Mo(110), with half a layer of O in threefold hollows (2×1), surface Mo atom (bonded to 2 O and 10 Mo, and to N of the adsorbate; 1.0 Å below the adsorbate-free surface's top heavy atom) beside the adsorbed product of the step Ti(NMe2)4 → Ti(NMe2)3* + NMe2*, coverage 0.89 per nm² | r2SCAN on r2SCAN+rVV10 geometries (remark: the product may have lower forms) | Bader charge on Mo in the ground state 0.81 e | Bader charge on core-ionised Mo, counting the hole's positive charge 0.34 e